Simulation summary

formula & system & method & remark & result \\
\hline
hydroxylated wurtzite ZnO(10-10) with 3.0 on-top OH, 3.0 μ-OH and 3.0 H2O per square nanometre & Al atom (in C4H10AlO; bonded to O and C, and to 2 O of the surface) of the adsorbed product of the step O-H* + AlMe2(OiPr) → O-AlMe(OiPr)* + CH4, adsorbed at an areal density of 0.75/nm² & r2SCAN+rVV10 & the product may have lower forms & d(Al–O) 1.76 Å; d(Al–C) 1.95 Å; distance from Al to the nearest surface O atom 1.79 Å; longest Al–O(surf) bond length 1.81 Å; height relative to the topmost heavy atom of the surface before adsorption 1.1 Å \\
clean c-TaN(100) with a distorted structure & Al atom (bonded to O and 2 C, and to N of the surface) of intact adsorbed AlMe2(OiPr), adsorbed at an areal density of 0.65/nm² & r2SCAN+rVV10 & the thin slab distorts; the surface is metastable, as it has a lower form & d(Al–O) 1.82 Å; shortest Al-C bond distance 1.95 Å; max. Al-C bond distance 2.02 Å; aluminum–nitrogen bond distance to the surface 1.87 Å; height relative to the topmost heavy atom of the surface before adsorption 2.0 Å \\
bixbyite scandium(III) oxide & aluminum-for-scandium substitution, defect charge +1, C1 point symmetry & PBEsol at r2SCAN's lattice & - & minimum Al-O bond distance at the defect site 1.856 Å \\